With LDA, we obtain for Ga₂S₃ in R3̄c, #167 a me* of 0.08 m_0.
With r2SCAN, we obtain for ordered Cs₀.₅Rb₀.₅O₃Br in R3m, #160 a me* of 0.84 m_0.
Calculations on rhombohedral NbKO₃ with RPBE yield a me* of 1.37 m_0.
Calculations on rock-salt MgSe (+1.5% uniaxial strain along [110]) with r2SCAN yield a me* of 0.30 m_0.
Calculations on ordered Cd₀.₇₅Hg₀.₂₅S in P4̄m2, #115 with PBEsol yield a me* of 0.07 m_0.
Calculations on rock-salt NaF in Fm-3m with GLLB-SC yield a me* of 0.66 m_0.
Calculations on InAl2PAs2 in P3m1 (on the lattice of GaAl2PAs2) with PBEsol yield a me* of 0.32 m_0.
Calculations on ordered Cd₀.₅Hg₀.₅S in P4̄m2, #115 with PBEsol (remark: doubtful: the gap is so narrow that the bands may be inverted) yield a me* of 0.03 m_0.
With PBE, we obtain for PbCd₃F₈ in Pm3̄m, #221 a me* of 1.80 m_0.
Calculations on Au₂S in Pn3̄m, #224 (at 2 GPa) with r2SCAN (remark: doubtful) yield a me* of 0.20 m_0.
Calculations on ZrSiC₂ in R3m, #160 with PBEsol yield a me* of 0.50 m_0.
With PBEsol, we obtain for MgNaAs in P4/nmm, #129 (+2% biaxial strain in the (001) plane, other dimensions held) a me* of 0.10 m_0.
Calculations on berndtite (SnS₂) in P3̄m1, #164 (+1% biaxial strain in the (0001) plane) with PBEsol+D3(BJ) yield a me* of 0.36 m_0.
Experimentally, unstrained GaP (F-43m) has an electron mass of 0.35 m_e (298 K). Calculations on zinc-blende GaP in F4̄3m, #216 (-2.4% biaxial strain in the (001) plane) with SCAN yield a me* of 0.31 m_0.
With LDA, we obtain for zinc-blende BN a me* of 0.38 m_0.
With PBE, we obtain for Ag₃KCl₄ in Pm3̄m, #221 a me* of 0.29 m_0.
Calculations on Nowotny–Juza MgLiAs with PBEsol+D3 yield a me* of 0.28 m_0.
Calculations on BAl₂PAs₂ in P3m1, #156 with PBEsol (remark: doubtful) yield a me* of 0.14 m_0.
Calculations on LiBGeO4 in I-4 (+1.6% biaxial strain in the (001) plane, other dimensions held) with r2SCAN+rVV10 yield a me* of 0.58 m_0.
With WC, we obtain for ordered Al₀.₅In₀.₅Sb in P4̄m2, #115 a me* of 0.03 m_0.
When SnO2 (P42/mnm) is measured, the electron mass is 0.3 m_e (density-of-states). Calculations on rutile SnO₂ with SCAN yield a me* of 0.21 m_0.
Calculations on LiN₃ in R3̄m, #166 with mBJ yield a me* of 2.53 m_0.
Experiment gives TlCl (CsCl structure, Pm-3m) an electron mass of 0.56 m_e (polaron mass, R point). Calculations on TlCl in Fm3̄m, #225 with TASK yield a me* of 0.41 m_0.
With mBJ, we obtain for LiNa₂Sb in P6₃mc, #186 a me* of 0.20 m_0.